Sc2IrCu (P4/mmm, tetragonal); optB88-vdW; density of states N(E) averaged over approximately E_F ± 0.4 eV 0.630 states/eV per atom
Hf3ZrNb2N6 (P-6m2, hexagonal), neutral vacancy on the Hf sublattice (V(Hf)) (site 1 of 2), 48-atom cell; PBEsol; density of states N(E) averaged over approximately E_F ± 0.4 eV 0.277 states/eV per atom
La2Ni3IrSn4 (C222), Al substituting for Sn (site 2 of 3), 1 in 12; PBEsol; density of states N(E) averaged over approximately E_F ± 0.4 eV 0.657 states/eV per atom
MnFe3 (P6_3/mmc, hexagonal); TASK; density of states N(E) averaged over approximately E_F ± 0.4 eV 0.792 states/eV per atom; spin polarization near E_F -65.95 %; highest spin moment of any atom 3.348 μ_B